Simulation summary

We ran PET-MAD, harmonic, on a structure that the potential relaxed and DFT didn't on TiIn2C (No. 129) and found that its lowest optical phonon at Γ (negative if imaginary) by a learned potential is 2 cm⁻¹, its highest phonon at Γ without the LO shift by a learned potential is 648 cm⁻¹, its lowest phonon among the waves that double the cell (negative if imaginary) by a learned potential is 1 cm⁻¹ and its top of the phonon spectrum by a learned potential is 699 cm⁻¹.
When NdHfAl2 (No. 166) is calculated with PET-OMat, harmonic, on a structure that the potential relaxed and DFT didn't, the lowest optical phonon at Γ (negative if imaginary) by a learned potential is 26 cm⁻¹, the highest phonon at Γ without the LO shift by a learned potential is 413 cm⁻¹, the lowest phonon among the waves that double the cell (negative if imaginary) by a learned potential is 10 cm⁻¹, the most imaginary phonon (negative, or 0 if there is none) by a learned potential is 0 cm⁻¹, the top of the phonon spectrum by a learned potential is 413 cm⁻¹ and the mean phonon frequency by a learned potential is 163 cm⁻¹.
When Ta2RhZn (P4/nmm) is calculated with PET-MAD, harmonic, on a structure that the potential relaxed and DFT didn't, the lowest optical phonon at Γ (negative if imaginary) by a learned potential is 64 cm⁻¹, the highest phonon at Γ without the LO shift by a learned potential is 195 cm⁻¹, the lowest phonon among the waves that double the cell (negative if imaginary) by a learned potential is 29 cm⁻¹, the most imaginary phonon (negative, or 0 if there is none) by a learned potential is 0 cm⁻¹, the top of the phonon spectrum by a learned potential is 210 cm⁻¹ and the mean phonon frequency by a learned potential is 135 cm⁻¹.
When Be3In2O4 (No. 35) is calculated with PET-MAD, harmonic, on a structure that the potential relaxed and DFT didn't, the lowest optical phonon at Γ (negative if imaginary) by a learned potential is -6 cm⁻¹, the highest phonon at Γ without the LO shift by a learned potential is 1030 cm⁻¹, the lowest phonon among the waves that double the cell (negative if imaginary) by a learned potential is -30 cm⁻¹, the most imaginary phonon (negative, or 0 if there is none) by a learned potential is -30 cm⁻¹ and the top of the phonon spectrum by a learned potential is 1034 cm⁻¹.